Computed values

aqueous [Mn(C2O4)2(H2O)2]²⁻, octahedral, sextet, ligand bound by 4 carboxyl O; ligand, in any protonation state: oxalate by B3LYP-D4/C-PCM with 12 explicit outer waters → mean Mn–O_carboxyl distance 2.195 Å, average manganese–water bond length 2.223 Å, hydrogen-bond number N_HB (donor: solute, acceptor: outer waters) 4, number of hydrogen bonds accepted from outer-sphere water molecules 10